First-principles data

monoclinic HfO2 (No. 14), defect pair of a native oxygen interstitial and titanium incorporated on the hafnium sublattice, ground-state structure at each charge state q / hybrid DFT (HSE06) (remark: not checked against measurements) / formation energy relative to the unstrained crystal at -1.5% hydrostatic volume strain, charge -2, Fermi energy at the valence band edge: -60 meV / formation energy relative to the unstrained crystal at +1.5% hydrostatic volume strain, charge -2, Fermi energy at the valence band edge: 90 meV / formation energy at -2% (001) biaxial strain relative to the unstrained crystal, charge state -2, Fermi level at the valence band maximum: -111 meV / formation energy at +2% (001) biaxial strain relative to the unstrained crystal, charge state -2, Fermi level at the valence band maximum: 153 meV / change in defect formation energy at -1% strain under uniaxial stress along [100], charge state -2, Fermi level at the VBM: -31 meV / change in defect formation energy at +1% strain under uniaxial stress along [100], charge state -2, Fermi level at the VBM: 42 meV
4H-SiC (No. 186), interstitial nitrogen atom, ground-state structure at each charge state q / hybrid DFT (HSE06) (remark: not checked against measurements) / formation energy relative to the unstrained crystal at -1.5% hydrostatic volume strain, charge -1, Fermi energy at the valence band edge: 231 meV / formation energy relative to the unstrained crystal at +1.5% hydrostatic volume strain, charge -1, Fermi energy at the valence band edge: -227 meV / formation energy at -2% (001) biaxial strain relative to the unstrained crystal, charge state -1, Fermi level at the valence band maximum: 691 meV / formation energy at +2% (001) biaxial strain relative to the unstrained crystal, charge state -1, Fermi level at the valence band maximum: -882 meV / strain-induced shift in formation energy for the lowest-energy defect orientation, uniaxial stress along [100], -1% strain, q = -1, EF = E_VBM: -66 meV / strain-induced shift in formation energy for the lowest-energy defect orientation, uniaxial stress along [100], +1% strain, q = -1, EF = E_VBM: -272 meV
β-Ga2O3 (No. 12), oxygen vacancy, ground-state structure at each charge state q / hybrid DFT (HSE06) (remark: not checked against measurements) / formation energy relative to the unstrained crystal at -1.5% hydrostatic volume strain, charge +2, Fermi energy at the valence band edge: 87 meV / formation energy relative to the unstrained crystal at +1.5% hydrostatic volume strain, charge +2, Fermi energy at the valence band edge: -96 meV / formation energy at -2% (001) biaxial strain relative to the unstrained crystal, charge state +2, Fermi level at the valence band maximum: 24 meV / formation energy at +2% (001) biaxial strain relative to the unstrained crystal, charge state +2, Fermi level at the valence band maximum: 63 meV / change in defect formation energy at -1% strain under uniaxial stress along [100], charge state +2, Fermi level at the VBM: -13 meV / change in defect formation energy at +1% strain under uniaxial stress along [100], charge state +2, Fermi level at the VBM: 9 meV
hexagonal La2O3 (P-3m1), interstitial H, in its lowest form at each charge / hybrid DFT (HSE06) (remark: not checked against measurements) / formation energy relative to the unstrained crystal at -1.5% hydrostatic volume strain, charge -1, Fermi energy at the valence band edge: 34 meV / formation energy relative to the unstrained crystal at +1.5% hydrostatic volume strain, charge -1, Fermi energy at the valence band edge: -39 meV / formation energy at -2% (001) biaxial strain relative to the unstrained crystal, charge state -1, Fermi level at the valence band maximum: 136 meV / formation energy at +2% (001) biaxial strain relative to the unstrained crystal, charge state -1, Fermi level at the valence band maximum: -227 meV / strain-induced shift in formation energy for the lowest-energy defect orientation, uniaxial stress along [100], -1% strain, q = -1, EF = E_VBM: -21 meV / strain-induced shift in formation energy for the lowest-energy defect orientation, uniaxial stress along [100], +1% strain, q = -1, EF = E_VBM: -28 meV
ZnO, defect pair of an interstitial hydrogen atom and copper incorporated on the zinc sublattice, ground-state structure at each charge state q / hybrid DFT (HSE06) (remark: not checked against measurements) / formation energy relative to the unstrained crystal at -1.5% hydrostatic volume strain, charge +1, Fermi energy at the valence band edge: 110 meV / formation energy relative to the unstrained crystal at +1.5% hydrostatic volume strain, charge +1, Fermi energy at the valence band edge: -110 meV / formation energy at -2% (001) biaxial strain relative to the unstrained crystal, charge state +1, Fermi level at the valence band maximum: 288 meV / formation energy at +2% (001) biaxial strain relative to the unstrained crystal, charge state +1, Fermi level at the valence band maximum: -310 meV / strain-induced shift in formation energy for the lowest-energy defect orientation, uniaxial stress along [100], -1% strain, q = +1, EF = E_VBM: 58 meV / strain-induced shift in formation energy for the lowest-energy defect orientation, uniaxial stress along [100], +1% strain, q = +1, EF = E_VBM: -29 meV
ordered Hf0.5Zr0.5O2 (No. 7), titanium incorporated on the hafnium sublattice, atomically ordered alloy, global-minimum geometry for each charge state q / hybrid DFT (HSE06) (remark: not checked against measurements) / hydrostatic strain-induced shift in formation energy for charge state q = 0 at ΔV/V = -1.5%: -85 meV / hydrostatic strain-induced shift in formation energy for charge state q = 0 at ΔV/V = +1.5%: 56 meV / formation enthalpy change of the defect in charge state 0 with -2% equibiaxial strain in the (001) plane: -202 meV / formation enthalpy change of the defect in charge state 0 with +2% equibiaxial strain in the (001) plane: 32 meV / ΔEf (q = 0) at -1% strain under uniaxial stress along [100]: -9 meV / ΔEf (q = 0) at +1% strain under uniaxial stress along [100]: -9 meV
diamond cubic Si (Fd-3m), Ga on Si's site next to interstitial Na, in its lowest form at each charge / hybrid DFT (HSE06) / hydrostatic strain-induced shift in formation energy for charge state q = 0 at ΔV/V = -1.5%: 159 meV / hydrostatic strain-induced shift in formation energy for charge state q = 0 at ΔV/V = +1.5%: -156 meV / strain-induced change in formation energy of the defect in charge state 0, most favourable orientation, (001) biaxial strain of -2%: 275 meV / strain-induced change in formation energy of the defect in charge state 0, most favourable orientation, (001) biaxial strain of +2%: -254 meV / ΔE_form (-1% strain, uniaxial stress ∥ [110], q = 0, most stable orientation): 60 meV / ΔE_form (+1% strain, uniaxial stress ∥ [110], q = 0, most stable orientation): -63 meV
α-Al2O3, defect pair of an oxygen vacancy and germanium incorporated on the aluminum sublattice, ground-state structure at each charge state q / hybrid DFT (HSE06) (remark: the supercell may bias an open shell's anisotropy; not checked against measurements) / hydrostatic strain-induced shift in formation energy for charge state q = 0 at ΔV/V = -1.5%: 126 meV / hydrostatic strain-induced shift in formation energy for charge state q = 0 at ΔV/V = +1.5%: -133 meV / formation enthalpy change of the defect in charge state 0 with -2% equibiaxial strain in the (001) plane: 146 meV / formation enthalpy change of the defect in charge state 0 with +2% equibiaxial strain in the (001) plane: -309 meV / ΔE_form (-1% strain, uniaxial stress ∥ [100], q = 0, most stable orientation): 8 meV / ΔE_form (+1% strain, uniaxial stress ∥ [100], q = 0, most stable orientation): -69 meV
alpha-quartz SiO2 (P3221), vacancy of O, in its lowest form at each charge / hybrid DFT (HSE06) (remark: not checked against measurements) / hydrostatic strain-induced shift in formation energy for charge state q = 0 at ΔV/V = -1.5%: -34 meV / hydrostatic strain-induced shift in formation energy for charge state q = 0 at ΔV/V = +1.5%: 36 meV / formation enthalpy change of the defect in charge state 0 with -2% equibiaxial strain in the (001) plane: -74 meV / formation enthalpy change of the defect in charge state 0 with +2% equibiaxial strain in the (001) plane: 87 meV / ΔE_form (-1% strain, uniaxial stress ∥ [100], q = 0, most stable orientation): -47 meV / ΔE_form (+1% strain, uniaxial stress ∥ [100], q = 0, most stable orientation): 2 meV
cubic In2O3, antimony incorporated on the indium sublattice, ground-state structure at each charge state q / hybrid DFT (HSE06) (remark: not checked against measurements) / formation energy relative to the unstrained crystal at -1.5% hydrostatic volume strain, charge +2, Fermi energy at the valence band edge: -18 meV / formation energy relative to the unstrained crystal at +1.5% hydrostatic volume strain, charge +2, Fermi energy at the valence band edge: 15 meV / strain-induced change in formation energy of the defect in charge state +2 with the Fermi level at the valence band maximum, most favourable orientation, (001) biaxial strain of -2%: 49 meV / strain-induced change in formation energy of the defect in charge state +2 with the Fermi level at the valence band maximum, most favourable orientation, (001) biaxial strain of +2%: 82 meV / strain-induced shift in formation energy for the lowest-energy defect orientation, uniaxial stress along [110], -1% strain, q = +2, EF = E_VBM: -15 meV / strain-induced shift in formation energy for the lowest-energy defect orientation, uniaxial stress along [110], +1% strain, q = +2, EF = E_VBM: -13 meV
AlN, defect pair of a nitrogen vacancy and an aluminum vacancy, ground-state structure at each charge state q / hybrid DFT (HSE06) (remark: not checked against measurements) / formation energy relative to the unstrained crystal at -1.5% hydrostatic volume strain, charge -1, Fermi energy at the valence band edge: 76 meV / formation energy relative to the unstrained crystal at +1.5% hydrostatic volume strain, charge -1, Fermi energy at the valence band edge: -99 meV / formation energy at -2% (001) biaxial strain relative to the unstrained crystal, charge state -1, Fermi level at the valence band maximum: 324 meV / formation energy at +2% (001) biaxial strain relative to the unstrained crystal, charge state -1, Fermi level at the valence band maximum: -547 meV / strain-induced shift in formation energy for the lowest-energy defect orientation, uniaxial stress along [100], -1% strain, q = -1, EF = E_VBM: 69 meV / strain-induced shift in formation energy for the lowest-energy defect orientation, uniaxial stress along [100], +1% strain, q = -1, EF = E_VBM: -91 meV
sinoite (Si2N2O), nitrogen antisite on the oxygen site, ground-state structure at each charge state q / hybrid DFT (HSE06) (remark: not checked against measurements) / formation energy relative to the unstrained crystal at -1.5% hydrostatic volume strain, charge -1, Fermi energy at the valence band edge: 58 meV / formation energy relative to the unstrained crystal at +1.5% hydrostatic volume strain, charge -1, Fermi energy at the valence band edge: -52 meV / formation energy at -2% (001) biaxial strain relative to the unstrained crystal, charge state -1, Fermi level at the valence band maximum: 226 meV / formation energy at +2% (001) biaxial strain relative to the unstrained crystal, charge state -1, Fermi level at the valence band maximum: -184 meV / change in defect formation energy at -1% strain under uniaxial stress along [100], charge state -1, Fermi level at the VBM: 90 meV / change in defect formation energy at +1% strain under uniaxial stress along [100], charge state -1, Fermi level at the VBM: -92 meV
GaAs, gallium vacancy, ground-state structure at each charge state q / hybrid DFT (HSE06) / formation energy relative to the unstrained crystal at -1.5% hydrostatic volume strain, charge -2, Fermi energy at the valence band edge: -99 meV / formation energy relative to the unstrained crystal at +1.5% hydrostatic volume strain, charge -2, Fermi energy at the valence band edge: 77 meV / strain-induced change in formation energy of the defect in charge state -2 with the Fermi level at the valence band maximum, most favourable orientation, (001) biaxial strain of +2%: -200 meV / strain-induced shift in formation energy for the lowest-energy defect orientation, uniaxial stress along [110], -1% strain, q = -2, EF = E_VBM: -184 meV / strain-induced shift in formation energy for the lowest-energy defect orientation, uniaxial stress along [110], +1% strain, q = -2, EF = E_VBM: -58 meV
Ni, silicon at a substitutional site / RPBE (remark: this method missed its lab check) / formation energy change ΔE_form for a -1.5% hydrostatic change in cell volume: -13 meV / formation energy change ΔE_form for a +1.5% hydrostatic change in cell volume: 13 meV / ΔEf at -2% biaxial strain in the (111) plane: -32 meV / ΔEf at +2% biaxial strain in the (111) plane: 19 meV / formation energy relative to the unstrained crystal at -1% strain under [100] uniaxial stress: -3 meV / formation energy relative to the unstrained crystal at +1% strain under [100] uniaxial stress: 2 meV
diamond (C), defect pair of nitrogen at a substitutional site and boron at a substitutional site, ground-state structure at each charge state q / hybrid DFT (HSE06) / formation energy relative to the unstrained crystal at -1.5% hydrostatic volume strain, charge -1, Fermi energy at the valence band edge: 136 meV / formation energy relative to the unstrained crystal at +1.5% hydrostatic volume strain, charge -1, Fermi energy at the valence band edge: -136 meV / strain-induced change in formation energy of the defect in charge state -1 with the Fermi level at the valence band maximum, most favourable orientation, (001) biaxial strain of -2%: 104 meV / strain-induced change in formation energy of the defect in charge state -1 with the Fermi level at the valence band maximum, most favourable orientation, (001) biaxial strain of +2%: -619 meV / strain-induced shift in formation energy for the lowest-energy defect orientation, uniaxial stress along [110], -1% strain, q = -1, EF = E_VBM: -52 meV / strain-induced shift in formation energy for the lowest-energy defect orientation, uniaxial stress along [110], +1% strain, q = -1, EF = E_VBM: -233 meV
InGaZnO4 (P2/m), N on O's site next to a vacancy of Ga, with its cations ordered, in its lowest form at each charge / hybrid DFT (HSE06) (remark: the pair may not be bound; the supercell may bias an open shell's anisotropy; not checked against measurements) / formation energy relative to the unstrained crystal at -1.5% hydrostatic volume strain, charge -3, Fermi energy at the valence band edge: 130 meV / formation energy relative to the unstrained crystal at +1.5% hydrostatic volume strain, charge -3, Fermi energy at the valence band edge: -167 meV / formation energy at -2% (001) biaxial strain relative to the unstrained crystal, charge state -3, Fermi level at the valence band maximum: 516 meV / formation energy at +2% (001) biaxial strain relative to the unstrained crystal, charge state -3, Fermi level at the valence band maximum: -609 meV / change in defect formation energy at -1% strain under uniaxial stress along [100], charge state -3, Fermi level at the VBM: 41 meV / change in defect formation energy at +1% strain under uniaxial stress along [100], charge state -3, Fermi level at the VBM: -49 meV
zinc blende Si0.5Ge0.5, interstitial nickel atom, atomically ordered alloy, global-minimum geometry for each charge state q / hybrid DFT (HSE06) (remark: not checked against measurements) / hydrostatic strain-induced shift in formation energy for charge state q = 0 at ΔV/V = -1.5%: 44 meV / hydrostatic strain-induced shift in formation energy for charge state q = 0 at ΔV/V = +1.5%: -42 meV / strain-induced change in formation energy of the defect in charge state 0, most favourable orientation, (001) biaxial strain of -2%: 76 meV / strain-induced change in formation energy of the defect in charge state 0, most favourable orientation, (001) biaxial strain of +2%: -72 meV / ΔE_form (-1% strain, uniaxial stress ∥ [110], q = 0, most stable orientation): 11 meV / ΔE_form (+1% strain, uniaxial stress ∥ [110], q = 0, most stable orientation): -26 meV
zinc blende BN, defect pair of oxygen incorporated on the nitrogen sublattice and oxygen incorporated on the nitrogen sublattice, ground-state structure at each charge state q / hybrid DFT (HSE06) (remark: the pair may not be bound; not checked against measurements) / formation energy relative to the unstrained crystal at -1.5% hydrostatic volume strain, charge +2, Fermi energy at the valence band edge: 54 meV / formation energy relative to the unstrained crystal at +1.5% hydrostatic volume strain, charge +2, Fermi energy at the valence band edge: -55 meV / strain-induced change in formation energy of the defect in charge state +2 with the Fermi level at the valence band maximum, most favourable orientation, (001) biaxial strain of -2%: 305 meV / strain-induced change in formation energy of the defect in charge state +2 with the Fermi level at the valence band maximum, most favourable orientation, (001) biaxial strain of +2%: 232 meV / strain-induced shift in formation energy for the lowest-energy defect orientation, uniaxial stress along [110], -1% strain, q = +2, EF = E_VBM: 127 meV / strain-induced shift in formation energy for the lowest-energy defect orientation, uniaxial stress along [110], +1% strain, q = +2, EF = E_VBM: 56 meV
bcc Ta, chromium at a substitutional site / DFT (PBEsol) (remark: this method missed its lab check) / formation energy change ΔE_form for a -1.5% hydrostatic change in cell volume: -120 meV / formation energy change ΔE_form for a +1.5% hydrostatic change in cell volume: 115 meV / ΔEf at -2% biaxial strain in the (110) plane: -178 meV / ΔEf at +2% biaxial strain in the (110) plane: 123 meV / formation energy relative to the unstrained crystal at -1% strain under [100] uniaxial stress: -21 meV / formation energy relative to the unstrained crystal at +1% strain under [100] uniaxial stress: 20 meV
CuAu-type In0.5Ga0.5As, ruthenium incorporated on the gallium sublattice, atomically ordered alloy, global-minimum geometry for each charge state q / hybrid DFT (HSE06) (remark: not checked against measurements) / formation energy relative to the unstrained crystal at -1.5% hydrostatic volume strain, charge +1, Fermi energy at the valence band edge: -22 meV / formation energy relative to the unstrained crystal at +1.5% hydrostatic volume strain, charge +1, Fermi energy at the valence band edge: 22 meV / formation energy at -2% (001) biaxial strain relative to the unstrained crystal, charge state +1, Fermi level at the valence band maximum: 29 meV / formation energy at +2% (001) biaxial strain relative to the unstrained crystal, charge state +1, Fermi level at the valence band maximum: 10 meV / formation enthalpy change of the defect in charge state +1 with uniaxial loading along the tetragonal-cell [100] direction to -1% strain, preferred orientation, Fermi energy at the valence-band edge: 45 meV / formation enthalpy change of the defect in charge state +1 with uniaxial loading along the tetragonal-cell [100] direction to +1% strain, preferred orientation, Fermi energy at the valence-band edge: 28 meV
GaN, defect pair of an interstitial hydrogen atom and oxygen incorporated on the nitrogen sublattice, ground-state structure at each charge state q / hybrid DFT (HSE06) (remark: not checked against measurements) / hydrostatic strain-induced shift in formation energy for charge state q = 0 at ΔV/V = -1.5%: 71 meV / hydrostatic strain-induced shift in formation energy for charge state q = 0 at ΔV/V = +1.5%: -70 meV / formation enthalpy change of the defect in charge state 0 with -2% equibiaxial strain in the (001) plane: 76 meV / formation enthalpy change of the defect in charge state 0 with +2% equibiaxial strain in the (001) plane: -109 meV / ΔE_form (-1% strain, uniaxial stress ∥ [100], q = 0, most stable orientation): -2 meV / ΔE_form (+1% strain, uniaxial stress ∥ [100], q = 0, most stable orientation): -27 meV
beta-Si3N4, defect pair of carbon incorporated on the nitrogen sublattice and boron incorporated on the silicon sublattice, ground-state structure at each charge state q / hybrid DFT (HSE06) (remark: the supercell may bias an open shell's anisotropy; not checked against measurements) / formation energy relative to the unstrained crystal at -1.5% hydrostatic volume strain, charge -1, Fermi energy at the valence band edge: -76 meV / formation energy relative to the unstrained crystal at +1.5% hydrostatic volume strain, charge -1, Fermi energy at the valence band edge: 69 meV / formation energy at -2% (001) biaxial strain relative to the unstrained crystal, charge state -1, Fermi level at the valence band maximum: -61 meV / formation energy at +2% (001) biaxial strain relative to the unstrained crystal, charge state -1, Fermi level at the valence band maximum: -5 meV / strain-induced shift in formation energy for the lowest-energy defect orientation, uniaxial stress along [100], -1% strain, q = -1, EF = E_VBM: -16 meV / strain-induced shift in formation energy for the lowest-energy defect orientation, uniaxial stress along [100], +1% strain, q = -1, EF = E_VBM: -5 meV
hafnon (HfSiO4), tin incorporated on the hafnium sublattice, ground-state structure at each charge state q / hybrid DFT (HSE06) (remark: the supercell may bias an open shell's anisotropy; not checked against measurements) / formation energy relative to the unstrained crystal at -1.5% hydrostatic volume strain, charge +1, Fermi energy at the valence band edge: -4 meV / formation energy relative to the unstrained crystal at +1.5% hydrostatic volume strain, charge +1, Fermi energy at the valence band edge: -1 meV / formation energy at -2% (001) biaxial strain relative to the unstrained crystal, charge state +1, Fermi level at the valence band maximum: -128 meV / formation energy at +2% (001) biaxial strain relative to the unstrained crystal, charge state +1, Fermi level at the valence band maximum: 78 meV / strain-induced shift in formation energy for the lowest-energy defect orientation, uniaxial stress along [100], -1% strain, q = +1, EF = E_VBM: -30 meV / strain-induced shift in formation energy for the lowest-energy defect orientation, uniaxial stress along [100], +1% strain, q = +1, EF = E_VBM: 19 meV
Al (Fm-3m), Pd on Al's site / DFT (PBEsol) (remark: this method missed its lab check) / formation energy change ΔE_form for a -1.5% hydrostatic change in cell volume: -44 meV / formation energy change ΔE_form for a +1.5% hydrostatic change in cell volume: 45 meV / ΔEf at -2% biaxial strain in the (111) plane: -43 meV / ΔEf at +2% biaxial strain in the (111) plane: 76 meV / formation energy relative to the unstrained crystal at -1% strain under [100] uniaxial stress: -2 meV / formation energy relative to the unstrained crystal at +1% strain under [100] uniaxial stress: 16 meV
CsCl-type NiAl, tin incorporated on the aluminum sublattice / DFT (PBEsol) (remark: not checked against measurements) / formation energy change ΔE_form for a -1.5% hydrostatic change in cell volume: 120 meV / formation energy change ΔE_form for a +1.5% hydrostatic change in cell volume: -115 meV / ΔEf at -2% biaxial strain in the (001) plane: 116 meV / ΔEf at +2% biaxial strain in the (001) plane: -102 meV / formation energy relative to the unstrained crystal at -1% strain under [100] uniaxial stress: 17 meV / formation energy relative to the unstrained crystal at +1% strain under [100] uniaxial stress: -16 meV
θ-CuAl2, lithium incorporated on the copper sublattice / DFT (PBEsol) (remark: not checked against measurements) / formation energy change ΔE_form for a -1.5% hydrostatic change in cell volume: 17 meV / formation energy change ΔE_form for a +1.5% hydrostatic change in cell volume: -20 meV / ΔEf at -2% biaxial strain in the (001) plane: 45 meV / ΔEf at +2% biaxial strain in the (001) plane: -61 meV / formation energy relative to the unstrained crystal at -1% strain under [100] uniaxial stress: 7 meV / formation energy relative to the unstrained crystal at +1% strain under [100] uniaxial stress: -10 meV
anatase TiO2, chromium incorporated on the titanium sublattice, ground-state structure at each charge state q / hybrid DFT (HSE06) (remark: the supercell may bias an open shell's anisotropy; not checked against measurements) / formation energy relative to the unstrained crystal at -1.5% hydrostatic volume strain, charge -1, Fermi energy at the valence band edge: -8 meV / formation energy at -2% (001) biaxial strain relative to the unstrained crystal, charge state -1, Fermi level at the valence band maximum: 189 meV / strain-induced shift in formation energy for the lowest-energy defect orientation, uniaxial stress along [100], -1% strain, q = -1, EF = E_VBM: 40 meV